Computed values

We ran one-shot HSE06 on r²SCAN+rVV10 orbitals and geometries on a suspended 6-cation-layer-thick TiO₂ membrane cut parallel to the (101) plane of anatase (I41/amd) (2×1 cell, bare, doped with 2 N for O and 1 O vacancy per 39 Å² cell, dopants in the outermost cation layer) (remark: the same calculation in r2SCAN+rVV10 missed its lab check) and found that its segregation energy from the film's middle (negative if favorable) is -0.050 eV per N. When an m-Hf₀.₅Zr₀.₅O₂ (1̄11) slab in vacuum (P21/c, 6 cation layers) (Hf and Zr in alternate planes, with 2 H2O taken up on each face, doped with 2 N for O and 1 O vacancy per 44 Å² cell, dopants in the outermost cation layer at the face with the higher vacuum level before doping) is calculated with r²SCAN+rVV10 (remark: this method missed its lab check), the segregation energy from the film's middle (negative if favorable) is -2.077 eV per N.